First-principles data

Ge2 Hf3 Ni4 Si2 (Immm) | r²SCAN | computed bandgap energy: 0.00 eV
Cr2 In1 K1 O8 (R-3) | HSE | computed bandgap energy: 4.06 eV